Calculations on the etch step (*O)3SiF + HF(g) → (*O)2SiF2 + *OH (HF breaking the Si-O back bond; once the site has reacted with 1 HF) on bare α-quartz SiO2(0001) reconstructed into surface Si–O–Si bridges (1.44 nm² cell) with HSE06-D3(BJ)//r²SCAN+rVV10 with a ωB97M-V cluster correction (remark: r2SCAN+rVV10 missed its lab check on barriers) yield an E(TS) − E(adsorbed reactants) of 1.24 eV, a transition-state energy relative to the separated reactants of 0.95 eV and a reverse activation energy of 0.74 eV.